Simulation summary

Within PBEsol, the (001) facet of CaO (7.2 Å thick film) is found to have an electron affinity of 1.16 eV. Measurements on CaO (Fm-3m) find an electron affinity of 1 eV.

Within PBE, the (10-10) surface of wurtzite AlN in P63mc (8.1 Å film) is found to have an electron affinity of 3.10 eV. In the lab, AlN (P63mc) shows an electron affinity of 1.9 eV.

Within PBE+D4, a 2D sheet of BiSbS2I2 in Pmn21 (1L nanosheet) is found to have an electron affinity of 3.93 eV.

The (110) facet of cubic GaN (6.3 Å thick film) was studied in LDA, where its electron affinity equals 4.38 eV. In experiments on GaN (P63mc), the electron affinity is 4 eV.

Within r2SCAN+D3(BJ), a sheet of SnGeSe4 in P2/m (2 layers) is found to have an electron affinity of 5.76 eV.

Within HSE06, the (001) facet of GeSiN2O in P21 (19.2 Å thick film) is found to have an electron affinity of 3.15 eV.

Within LDA, a 2D sheet of W2S3Se in P2/m (4 layers thick) (remark: doubtful) is found to have an electron affinity of 4.11 eV.

The (10-10) facet of InN (9.2 Å thick film) was studied in HSE06, where its electron affinity equals 4.66 eV. Measurements on InN (P63mc) find an electron affinity of 5.8 eV.

The (001) facet of AlTaO4 in C2/m (6.2 Å thick film) was studied in PBE, where its electron affinity equals 2.45 eV.

The (11-20) facet of GeSi2C2Sn in P3m1 (5.2 Å thick film) was studied in LDA, where its electron affinity equals 4.68 eV.

Within PBE+D3, the (110) facet of MgZnO2 in P4/mmm (8.5 Å thick film) is found to have an electron affinity of 3.34 eV.

Within LDA, a 2D sheet of BiTeI in P3m1 (3 layers thick) (remark: doubtful) is found to have an electron affinity of 4.03 eV.

Within PBEsol, the (010) facet of Zn2HfSnO6 in P21/c (10.7 Å thick film) is found to have an electron affinity of 4.57 eV.

Within revPBE, a sheet of Tl2HF (remark: doubtful) is found to have an electron affinity of 2.97 eV.

Within PBE, a sheet of PbCl2 is found to have an electron affinity of 4.16 eV.

Within HSE06, the (100) facet of GeSc2Te4 in I-4m2 (8.7 Å thick film) is found to have an electron affinity of 3.82 eV.